Computed values

Calculations on orthorhombic Ba4HfSnO8 (space group Cmmm) with r2SCAN meta-GGA yield a mean distance from Hf to its 6 nearest neighbours of 2.077 Å.